Computed values

| compound | case | functional | remark | ¹⁷O quadrupole coupling constant [MHz] | EFG asymmetry (V_xx − V_yy)/V_zz |
|---|---|---|---|---|---|
| baddeleyite-type hafnium oxide | complex of lutetium at the hafnium position and an oxygen vacancy (LuHf–VO), charge 0, spin 1/2, on the O site with 3 Hf at a mean 2.08 Å, about C1 symmetry, nucleus: O with 3 Hf at 2.05 to 2.11 Å, 2.11 Å from the atom with the most spin | HSE06 hybrid DFT | the sign means little, as η is near 1 | 1.36 | 0.96 |